Simulation summary

compound & symmetry & theory & electron effective mass for density of states calculations [mₑ] & conduction band effective density of states N$_c$ at 300 K [cm⁻³] & energy difference from the first conduction band to the next with the same spin [eV] & ΔE from CBM to opposite-spin CBM [eV] & hole effective mass m$_h$* [mₑ] & density-of-states mass m$_d$* for holes [mₑ] \\
\hline
Ca4ZnFe3Si8O24 & P2 & r2SCAN+U & 0.34 & 4.9e+18 & 0.10 & 0.05 & 17 & 7.0 \\